## non-crystalline In–Ga–Zn oxide with [In]:[Ga]:[Zn] = 4:2:3, O atom (bonded to 1 In, 1 Ga and 1 Zn; to 2 In, 1 Ga and 1 Zn without the defect; 2.30 Å from the defect) at an O vacancy (charge +2; the missing O was bonded to 1 In, 1 Ga and 2 Zn; nearest metals Zn at 2.1 Å, In at 2.5 Å, Ga at 2.6 Å, Zn at 2.7 Å and Zn at 3.5 Å)
LAK on r2SCAN geometries results
remark: such values missed their lab check; a learned potential made the glass; includes a lasting rearrangement of the glass
¹⁷O quadrupole coupling C_Q (eQV_zz/h): 2.57 MHz

## hydrogen adatom on ruthenium (0001)
r2SCAN+rVV10 results
remark: the program warned about an electronic state
shortest adatom–Ru bond length at the global-minimum site: 1.89 Å
height h at the preferred adsorption site, above the top atom of the clean surface: 1.07 Å
Bader partial charge at the energetically preferred site: -0.29 e
abs(m_s) of the adatom from Hirshfeld partitioning, lowest-energy adsorption site: 0.00 μB
energy in the hcp hollow less that in the fcc hollow: 0.043 eV

## yttrium ruthenium germanide (Y2Ru3Ge5) [No. 72], r2SCAN-relaxed structure, c < a < b
PBEsol results
specific Sharvin conductance, (001) plane: 0.117 ×10¹⁵ S/m²
specific Sharvin conductance, (100) plane: 0.0870 ×10¹⁵ S/m²
specific Sharvin conductance, (010) plane: 0.0539 ×10¹⁵ S/m²
specific Sharvin conductance, (110) plane: 0.0786 ×10¹⁵ S/m²
specific Sharvin conductance, (101) plane: 0.114 ×10¹⁵ S/m²
specific Sharvin conductance, (011) plane: 0.109 ×10¹⁵ S/m²

## borophosphosilicate glass (BPSG) with 3 B and 2 P atoms per 14 Si atoms (Si28B6P4O75 cell), one NO molecule, site of lowest insertion energy in one supercell, nearest atom of the unperturbed glass 2.89 Å from its center, tightest contact N–O 2.78 Å, thermal motion neglected
r2SCAN+rVV10 results
remark: the glass is a bond-switching model; the search can miss sites where the gas takes an electron or reacts
net AIM charge on the molecule: -0.01 e
molecular spin population as a fraction of that of the isolated molecule: 0.97
guest molecule bond length: 1.165 Å
maximum displacement d_max of any glass atom: 0.09 Å
glass deformation energy E_def: 0.01 eV

## CO(ads) → C(ads) + O(ads) on W(110)
rev-vdW-DF2 results
length of the breaking C-O bond in the transition state: 1.88 Å
rigid-slab imaginary frequency at the first-order saddle point, given as a positive number: 475 cm-1
net QTAIM charge on the adsorbate in the transition state: -1.74 e
ZPE correction to E_a,fwd: -0.05 eV

## zinc-blende SiGe [F-43m], interstitial H, an ordered alloy, charge 0, spin 1/2, about C3v symmetry, nucleus: Si with 4 Ge at 2.40 to 2.42 Å, 2.41 Å from the atom with the most spin, mean of 3 alike
HSE06 results
remark: this charge is never the stable one; probably depends on the cell's size; sensitive to the k-mesh; the isotropic part lacks core polarization
A_iso(²⁹Si): -1.30 MHz
A_dip(²⁹Si) (A∥ = A_iso + 2A_dip): -3.06 MHz

## wurtzite GaN, pair made of a native nitrogen interstitial and an aluminum atom occupying a gallium lattice site (N(i)–Al(Ga)), charge +2, spin 1/2, about C1 symmetry, nucleus: N with 4 Ga at 1.88 to 1.95 Å, 3.84 Å from the atom with the most spin
PBEsol on HSE06 geometries results
a_iso(¹⁴N): 6.25 MHz
¹⁴N dipolar HFCC A_dip (A∥ = A_iso + 2A_dip): 1.87 MHz
¹⁴N nuclear quadrupole coupling constant: 0.61 MHz
spin-up minus spin-down electron count in the atom's Voronoi cell: 0.035 electrons

## elementary step Ti(NH2)Cl3* + H* → Ti(NH2)Cl2* + HCl* on N/Ti-terminated TiN(100)
optB88-vdW//rev-vdW-DF2 results
remark: the same calculation in rev-vdW-DF2 missed its lab check; freeing the products takes more than this barrier; only an estimate, as no saddle converged; a reactant or product has no intact minimum
reaction barrier referenced to the separately adsorbed reactants: 2.22 eV